[r2SCAN+rVV10] amorphous (SnO₂)₀.₆₃(MgO)₀.₂₆₅(In₂O₃)₀.₀₆₁(Ga₂O₃)₀.₀₄₄ (remark: a learned potential made the glass): density ρ = 6.045 g/cm^3, modulus of elasticity = 137 GPa, average cation coordination number = 5.64, avg. bond length = 2.063 Å, energy of formation from the elements = -2.02 eV atom⁻¹
[r2SCAN+rVV10] amorphous (SnO₂)₀.₄₈₉(ZnO)₀.₄(In₂O₃)₀.₁₁₁ (remark: a learned potential made the glass): density ρ = 6.337 g/cm^3, modulus of elasticity = 114 GPa, average cation coordination number = 5.24, avg. bond length = 2.070 Å, energy of formation from the elements = -1.71 eV atom⁻¹
[r2SCAN+rVV10] amorphous Ta57La32Al11 oxide (remark: a learned potential made the glass): density ρ = 6.981 g/cm^3, modulus of elasticity = 86.1 GPa, average cation coordination number = 6.12, avg. bond length = 2.171 Å, energy of formation from the elements = -3.31 eV atom⁻¹
[r2SCAN+rVV10] amorphous Hf91La9 oxynitride with 48% N (remark: a learned potential made the glass): density ρ = 9.769 g/cm^3, modulus of elasticity = 158 GPa, average cation coordination number = 6.06, avg. bond length = 2.180 Å, energy of formation from the elements = -2.74 eV atom⁻¹
[r2SCAN+rVV10] amorphous Ge₄₂Te₂₈S₃₀ (remark: a learned potential made the glass): density ρ = 4.385 g/cm^3, modulus of elasticity = 25.5 GPa, average coordination number Z = 2.83, avg. bond length = 2.473 Å, energy of formation from the elements = -0.0887 eV atom⁻¹
[r2SCAN+rVV10] amorphous Ge₃₃Te₄₇Se₂₀ (remark: a learned potential made the glass): density ρ = 5.047 g/cm^3, modulus of elasticity = 20.2 GPa, average coordination number Z = 2.68, avg. bond length = 2.577 Å, energy of formation from the elements = -0.0206 eV atom⁻¹
[r2SCAN+rVV10] amorphous (La₂O₃)₀.₅₂₇(HfO₂)₀.₃₉₇(ZrO₂)₀.₀₇₆ (remark: a learned potential made the glass): density ρ = 6.964 g/cm^3, modulus of elasticity = 98.4 GPa, average cation coordination number = 6.51, avg. bond length = 2.365 Å, energy of formation from the elements = -3.74 eV atom⁻¹
[r2SCAN] amorphous W₇₇Zr₁₃B₁₀ (remark: a learned potential made the glass): density ρ = 15.74 g/cm^3, average coordination number Z = 12.3, avg. bond length = 2.867 Å, energy of formation from the elements = 0.284 eV atom⁻¹
[r2SCAN+rVV10] amorphous (SiO₂)₀.₆₉₃(B₂O₃)₀.₃₀₇ (remark: a learned potential made the glass): density ρ = 2.016 g/cm^3, modulus of elasticity = 36.3 GPa, average cation coordination number = 3.52, avg. bond length = 1.518 Å, energy of formation from the elements = -2.78 eV atom⁻¹
[r2SCAN] amorphous Fe₆₁B₂₂P₁₇ (remark: a learned potential made the glass): density ρ = 6.683 g/cm^3, average coordination number Z = 11.2, avg. bond length = 2.416 Å, energy of formation from the elements = -0.0876 eV atom⁻¹
[r2SCAN+rVV10] amorphous Zr₀.₅₇Si₀.₄₃ON₀.₆₆₇ (remark: a learned potential made the glass): density ρ = 4.445 g/cm^3, modulus of elasticity = 141 GPa, average cation coordination number = 5.16, avg. bond length = 2.011 Å, energy of formation from the elements = -2.52 eV atom⁻¹
[r2SCAN+rVV10] amorphous Ge₃₀Sb₂₈Te₉S₃₃ (remark: a learned potential made the glass): density ρ = 4.733 g/cm^3, modulus of elasticity = 31.1 GPa, average coordination number Z = 2.92, avg. bond length = 2.555 Å, energy of formation from the elements = -0.0677 eV atom⁻¹
[r2SCAN+rVV10] amorphous Ta17Te83 oxide (remark: a learned potential made the glass): density ρ = 5.951 g/cm^3, modulus of elasticity = 53.7 GPa, average cation coordination number = 4.38, avg. bond length = 1.966 Å, energy of formation from the elements = -1.48 eV atom⁻¹
[r2SCAN+rVV10] amorphous Si63Ca37 oxide (remark: a learned potential made the glass): density ρ = 2.697 g/cm^3, modulus of elasticity = 68.3 GPa, average cation coordination number = 4.84, avg. bond length = 1.997 Å, energy of formation from the elements = -3.14 eV atom⁻¹
[r2SCAN+rVV10] amorphous Ti43Zr36Nb21 oxide (remark: a learned potential made the glass): density ρ = 4.626 g/cm^3, modulus of elasticity = 106 GPa, average cation coordination number = 5.95, avg. bond length = 2.022 Å, energy of formation from the elements = -3.31 eV atom⁻¹
[r2SCAN+rVV10] amorphous As₁₇P₈Se₇₅ (remark: a learned potential made the glass): density ρ = 4.228 g/cm^3, modulus of elasticity = 14.8 GPa, average coordination number Z = 2.27, avg. bond length = 2.373 Å, energy of formation from the elements = 0.0186 eV atom⁻¹